First-principles data

Within PET-OMat-S (machine-learned potential), ordered In$_{0.5}$Al$_{0.5}$As$_{0.5}$P$_{0.5}$ (space group #31) (lattice parameters set to InGaAsP values) (remark: without LO-TO splitting) is found to have a highest optical phonon frequency at Γ of 401 cm^-1.